{"formula": "C4H10N4O2", "sg": "C2/c", "xc": "r²SCAN+rVV10", "mean net atomic charge of C from Bader analysis [e]": 0.31, "mean net atomic charge of H from Bader analysis [e]": 0.08, "mean net atomic charge of O from Bader analysis [e]": -0.58, "mean net atomic charge of N from Bader analysis [e]": -0.23}
{"formula": "TlLaHgTe3", "sg": "Cmcm", "xc": "r²SCAN+rVV10", "mean net atomic charge of Tl from Bader analysis [e]": 0.53, "mean net atomic charge of La from Bader analysis [e]": 1.73, "mean net atomic charge of Hg from Bader analysis [e]": -0.03, "mean net atomic charge of Te from Bader analysis [e]": -0.74}
{"formula": "Tl2PuSbSe4", "sg": "P2/m", "xc": "r²SCAN+rVV10", "mean net atomic charge of Tl from Bader analysis [e]": 0.55, "mean net atomic charge of Pu from Bader analysis [e]": 1.70, "mean net atomic charge of Sb from Bader analysis [e]": 1.04, "mean net atomic charge of Se from Bader analysis [e]": -0.96}
{"formula": "ordered LaSb0.25P0.75", "sg": "Pmmm", "xc": "r²SCAN+rVV10", "mean net atomic charge of La from Bader analysis [e]": 1.68, "mean net atomic charge of Sb from Bader analysis [e]": -1.53, "mean net atomic charge of P from Bader analysis [e]": -1.73}
{"formula": "Ba2SrTeO6", "sg": "Fm-3m", "xc": "r²SCAN", "mean net atomic charge of Ba from Bader analysis [e]": 1.61, "mean net atomic charge of Sr from Bader analysis [e]": 1.59, "mean net atomic charge of Te from Bader analysis [e]": 3.43, "mean net atomic charge of O from Bader analysis [e]": -1.37}
{"formula": "Ca3EuV4O12", "sg": "Pm", "xc": "r²SCAN+U", "mean net atomic charge of Ca from Bader analysis [e]": 1.61, "mean net atomic charge of Eu from Bader analysis [e]": 1.91, "mean net atomic charge of V from Bader analysis [e]": 2.17, "mean net atomic charge of O from Bader analysis [e]": -1.29}
{"formula": "K2NpO2Br4", "sg": "C2/m", "xc": "r²SCAN+U", "mean net atomic charge of K from Bader analysis [e]": 0.88, "mean net atomic charge of Np from Bader analysis [e]": 2.63, "mean net atomic charge of O from Bader analysis [e]": -0.86, "mean net atomic charge of Br from Bader analysis [e]": -0.67}
{"formula": "CsCaMnCl5", "sg": "C2/c", "xc": "r²SCAN+U+rVV10", "mean net atomic charge of Cs from Bader analysis [e]": 0.88, "mean net atomic charge of Ca from Bader analysis [e]": 1.61, "mean net atomic charge of Mn from Bader analysis [e]": 1.42, "mean net atomic charge of Cl from Bader analysis [e]": -0.78}
{"formula": "TaRu2P", "sg": "Cmcm", "xc": "r²SCAN", "mean net atomic charge of Ta from Bader analysis [e]": 1.46, "mean net atomic charge of Ru from Bader analysis [e]": -0.41, "mean net atomic charge of P from Bader analysis [e]": -0.63}
{"formula": "Ca3P", "sg": "Pnma", "xc": "r²SCAN+rVV10", "mean net atomic charge of P from Bader analysis [e]": -2.32}
{"formula": "CuTa2O6", "sg": "C2/m", "xc": "r²SCAN+U", "mean net atomic charge of Cu from Bader analysis [e]": 1.33, "mean net atomic charge of Ta from Bader analysis [e]": 2.96, "mean net atomic charge of O from Bader analysis [e]": -1.21}
{"formula": "ordered Cu2In0.5Ga0.5", "sg": "C2/m", "xc": "r²SCAN", "mean net atomic charge of Cu from Bader analysis [e]": -0.14, "mean net atomic charge of In from Bader analysis [e]": 0.39, "mean net atomic charge of Ga from Bader analysis [e]": 0.16}
{"formula": "Zr4GaGe", "sg": "P4/mcc", "xc": "r²SCAN", "mean net atomic charge of Zr from Bader analysis [e]": 0.78, "mean net atomic charge of Ga from Bader analysis [e]": -1.54, "mean net atomic charge of Ge from Bader analysis [e]": -1.60}
{"formula": "Mg2ZrZn", "sg": "Pmmm", "xc": "r²SCAN", "mean net atomic charge of Zr from Bader analysis [e]": -0.06, "mean net atomic charge of Zn from Bader analysis [e]": -1.99}
{"formula": "La2GeS", "sg": "R-3m", "xc": "r²SCAN+rVV10", "mean net atomic charge of La from Bader analysis [e]": 1.61, "mean net atomic charge of Ge from Bader analysis [e]": -1.79, "mean net atomic charge of S from Bader analysis [e]": -1.43}
{"formula": "Ba2SbTeSe5", "sg": "Cmc21", "xc": "r²SCAN+rVV10", "mean net atomic charge of Ba from Bader analysis [e]": 1.48, "mean net atomic charge of Sb from Bader analysis [e]": 0.97, "mean net atomic charge of Te from Bader analysis [e]": 0.40, "mean net atomic charge of Se from Bader analysis [e]": -0.87}